W<sub>4</sub>As<sub>3</sub>Te<sub>2</sub>Cl<sub>3</sub> [Pm, No. 6] was studied in PET-MAD-S 1.6 (machine-learned potential) (remark: doubtful: it includes the strain energy of another functional's geometry), where its energy of formation equals -0.11 eV per atom.
Within SevenNet-0+D3(BJ) (machine-learned potential), Li<sub>2</sub>AgF<sub>3</sub> [C2/m, No. 12] is found to have an energy of formation of -2.23 eV per atom.
Bi<sub>4</sub>As [I4/mmm, No. 139] was studied in PBE, where its energy of formation equals 0.18 eV per atom.
Within PBE, HInO<sub>2</sub> [Pa-3, No. 205] (started as P213) (remark: doubtful: it includes the strain energy of another functional's geometry) is found to have an energy of formation of -1.34 eV per atom.
Within vdW-DF2, AgH<sub>4</sub>BiO<sub>4</sub> [P2/m, No. 10] (remark: doubtful: it includes the strain energy of another functional's geometry) is found to have an energy of formation of -0.91 eV per atom.
Within PBE, TiWRu<sub>2</sub> [Pmma, No. 51] is found to have an energy of formation of -0.29 eV per atom.
Within SCAN, ordered Nb<sub>0.25</sub>Ta<sub>0.75</sub>Si [Pmmm, No. 47] (remark: doubtful: it includes the strain energy of another functional's geometry) is found to have an energy of formation of -0.22 eV per atom.
GeSn4S5 [I4/mmm] was studied in PBE, where its energy of formation equals -0.37 eV per atom.
InGaTe<sub>3</sub> [R32, No. 155] was studied in PBEsol, where its energy of formation equals -0.15 eV per atom.
Within PBE+U, CsCoSiO<sub>4</sub> [Pna2<sub>1</sub>, No. 33] is found to have an energy of formation of -2.34 eV per atom.
GaAl<sub>2</sub>N<sub>2</sub>As [Imm2, No. 44] was studied in PBE, where its energy of formation equals -0.64 eV per atom.
Within PET-OMat-S+D3(BJ) (machine-learned potential), h-ScN (started as P63/mmc) is found to have an energy of formation of -1.98 eV per atom. Experiment gives ScN (Fm-3m) a formation enthalpy of -284.5 kJ/mol (single crystal, 298 K).
Cd<sub>3</sub>Hf<sub>2</sub>SnO<sub>9</sub> [P3m1, No. 156] was studied in PBEsol, where its energy of formation equals -2.01 eV per atom.
Sb<sub>2</sub>Te<sub>3</sub> [R-3m, No. 166] was studied in PET-OMat-S (machine-learned potential) (remark: doubtful: it includes the strain energy of another functional's geometry), where its energy of formation equals -0.11 eV per atom. When Sb2Te3 (R-3m) is measured, the formation enthalpy is -56.5 kJ/mol (rhombohedral, 298 K).
ordered GeS<sub>0.5</sub>Se<sub>0.5</sub> [R-3m, No. 166] was studied in SevenNet-0 (machine-learned potential), where its energy of formation equals -0.17 eV per atom.
Within SevenNet-0 (machine-learned potential), ordered Ge<sub>0.875</sub>Sn<sub>0.125</sub> [P3m1, No. 156] is found to have an energy of formation of 0.02 eV per atom.
Within PBE, SnW<sub>3</sub>Se<sub>6</sub>Te<sub>2</sub> [Pm, No. 6] (remark: doubtful: it includes the strain energy of another functional's geometry) is found to have an energy of formation of -0.15 eV per atom.
Within r²SCAN, KInHf<sub>2</sub>O<sub>6</sub> [P4/mmm, No. 123] is found to have an energy of formation of -2.80 eV per atom.
AlB<sub>3</sub>N<sub>4</sub> [Pmm2, No. 25] was studied in rev-vdW-DF2, where its energy of formation equals -0.93 eV per atom.
Within MACE-MPA-0 (machine-learned potential), Fe9NiPd2 [P4/mmm] is found to have an energy of formation of 0.05 eV per atom.
MoGeSi [I4mm, No. 107] was studied in PBEsol, where its energy of formation equals -0.40 eV per atom.
Within PBE, BiRuFe2O6 [R3] (remark: not the ground state) is found to have an energy of formation of -1.15 eV per atom.
pyrochlore Pb<sub>2</sub>Ta<sub>2</sub>O<sub>7</sub> [Fd-3m, No. 227] was studied in PBEsol, where its energy of formation equals -2.31 eV per atom.
Within revPBE, ScGeSbTe<sub>4</sub> [Cmme, No. 67] (remark: doubtful: it includes the strain energy of another functional's geometry) is found to have an energy of formation of -0.38 eV per atom.